Simulation summary

Task: estimate the r²SCAN result for Ca3Ga2Te2O12 (I-42d).
Answer: volume per atom 12.6 Å3/atom

Q: What does r²SCAN give for LiCuAl (P-3m1)?
A: The calculated density is 4.15 g/cm3, the decomposition energy (negative if stable) is 6 meV atom⁻¹, the cohesive energy (E_coh) is 3.25 eV/atom and the density of states at the Fermi level is 0.18 per eV per atom.